chalcopyrite MgSnP2 by r2SCAN+rVV10 → formation energy -0.41 eV per atom
YHfPd6 [R-3m, No. 166] by r²SCAN → volume 16.4 Å³ per atom
Ir5Sn7 [I4mm], (211) surface by r²SCAN → surface energy 1.16 J/m²
NaSr5GeSe5 [Pm, No. 6] by r2SCANh → formation energy -2.00 eV per atom